Simulation summary

Q: What does DFT-r2SCAN give for Y2Cu5Bi [P4/mmm]?
A: The formation energy is -0.14 eV per atom.

Q: What does r2SCAN+rVV10 give for HfTiSe3 [P-31m]?
A: The formation energy is -1.43 eV per atom.